Q: What does PBEsol on rescaled r²SCAN geometries give for argon trapped by the aluminum vacancy in tetragonal CuAl$_2$ (copper dialuminide) (space group I4/mcm) (Ar next to 11 Al and 4 Cu) (remark: not checked against measurements; the small cell strains the interstitial, raising its energy)?
A: The interstitial Ar–vacancy binding energy without zero-point correction (positive = attractive) is 2.76 eV and the vacancy trap binding energy for the argon interstitial (attraction positive, r2SCAN ZPVE included) is 2.76 eV.